Within r2SCAN+rVV10, iridium cluster (n = 6) on a monolayer MoTe2 support (minimum-energy surface-parallel geometry) (remark: the flat form isn't level) is found to have a shortest Ir-Ir distance in the cluster of 2.41 Å, a shortest distance to a surface Te atom of 2.49 Å, a sum of the Bader charges of the cluster atoms of -1.46 e, a net spin magnetisation of the cluster by Hirshfeld partitioning of 3.4 Bohr magnetons and an adhesion energy of the cluster to the support, without cluster relaxation energy (positive = attractive) of 7.38 eV.
Within r2SCAN+rVV10, a supported Ir_4 cluster on bare TiN(100) (minimum-energy surface-parallel geometry) is found to have a shortest Ir-Ir distance in the cluster of 2.57 Å, a shortest distance to a surface N atom of 1.93 Å, a sum of the Bader charges of the cluster atoms of -1.68 e, a net spin magnetisation of the cluster by Hirshfeld partitioning of 0.4 Bohr magnetons and an adhesion energy of the cluster to the support, without cluster relaxation energy (positive = attractive) of 13.21 eV.
Within r2SCAN+rVV10, iridium cluster (n = 4) on a bare monoclinic-phase HfO2(-111) substrate (minimum-energy surface-parallel geometry) is found to have a shortest Ir-Ir distance in the cluster of 2.32 Å, a shortest distance to a surface O atom of 2.02 Å, a sum of the Bader charges of the cluster atoms of -0.04 e, a net spin magnetisation of the cluster by Hirshfeld partitioning of 1.9 Bohr magnetons and an adhesion energy of the cluster to the support, without cluster relaxation energy (positive = attractive) of 6.23 eV.
a 2-atom Ir cluster on hydroxylated α-Al2O3(0001), with 15.3 bridging OH per nm² (lowest-energy 3D or upright configuration) was studied in r2SCAN+rVV10, where its shortest Ir-Ir distance in the cluster equals 2.23 Å, its shortest distance to a surface O atom equals 2.12 Å, its sum of the Bader charges of the cluster atoms equals -0.08 e, its net spin magnetisation of the cluster by Hirshfeld partitioning equals 3.9 Bohr magnetons and its adhesion energy of the cluster to the support, without cluster relaxation energy (positive = attractive) equals 1.99 eV.
Within r2SCAN+rVV10, a 6-atom Ir cluster on monolayer h-BN (lowest flat-lying form) (remark: the flat form isn't level) is found to have a shortest Ir-Ir distance in the cluster of 2.39 Å, a shortest distance to a surface B atom of 2.31 Å, a sum of the Bader charges of the cluster atoms of 0.03 e, a net spin magnetisation of the cluster by Hirshfeld partitioning of 6.0 Bohr magnetons and an adhesion energy of the cluster to the support, without cluster relaxation energy (positive = attractive) of 1.99 eV.
Within RPBE, adsorbed Ir cluster of size n = 4 on Co(0001) (lowest-energy 3D or upright configuration) is found to have a shortest Ir-Ir distance in the cluster of 2.48 Å, a shortest distance to a surface Co atom of 2.38 Å, a sum of the Bader charges of the cluster atoms of -0.92 e, a net spin magnetisation of the cluster by Hirshfeld partitioning of 2.5 Bohr magnetons and an adhesion energy of the cluster to the support, without cluster relaxation energy (positive = attractive) of 9.81 eV.
Ir_3/β-Si3N4(0001) (bare surface) (lowest-energy 3D or upright configuration) was studied in r2SCAN+rVV10 (remark: the surface is metastable, as it has a lower form), where its shortest Ir-Ir distance in the cluster equals 2.36 Å, its shortest distance to a surface N atom equals 1.99 Å, its sum of the Bader charges of the cluster atoms equals -0.17 e, its net spin magnetisation of the cluster by Hirshfeld partitioning equals 2.7 Bohr magnetons and its adhesion energy of the cluster to the support, without cluster relaxation energy (positive = attractive) equals 9.59 eV.
Within r2SCAN+rVV10, a 2-atom Ir nanocluster on the Si(100)-(2×1) surface whose dimer atoms are each terminated by one F (most stable structure found, including reactions with the surface) (remark: an atom lies within the surface; it reacts with the surface, and a lower structure may well be missing) is found to have a shortest Ir-Ir distance in the cluster of 2.77 Å, a shortest distance to a surface Si atom of 2.34 Å, a sum of the Bader charges of the cluster atoms of -2.95 e, a net spin magnetisation of the cluster by Hirshfeld partitioning of 0.0 Bohr magnetons and an adhesion energy of the cluster to the support, without cluster relaxation energy (positive = attractive) of 10.01 eV.
iridium cluster (n = 6) on a monolayer MoS2 support (lowest-energy 3D or upright configuration) was studied in r2SCAN+rVV10, where its shortest Ir-Ir distance in the cluster equals 2.34 Å, its shortest distance to a surface S atom equals 2.18 Å, its sum of the Bader charges of the cluster atoms equals 0.36 e, its net spin magnetisation of the cluster by Hirshfeld partitioning equals 3.8 Bohr magnetons and its adhesion energy of the cluster to the support, without cluster relaxation energy (positive = attractive) equals 5.56 eV.